DFT results

## ordered BaSi₀.₅Ge₁.₅ in C222₁
DFT (PBEsol) results
ρ_calc: 5.389 g cm⁻³
mean NN distance: 2.738 Å
unit cell dimension a: 6.650 Å
b lattice parameter: 14.51 Å
lattice constant c: 6.651 Å
average nearest-neighbor distance around Ge (CN = 3): 2.592 Å

## Li₈Ag₄BiSb₃ in P-43m
r2SCAN meta-GGA results
ρ_calc: 5.969 g cm⁻³
mean NN distance: 2.856 Å
unit cell dimension a: 6.659 Å
average nearest-neighbor distance around Bi (CN = 8): 2.929 Å
average nearest-neighbor distance around Sb (CN = 8): 2.868 Å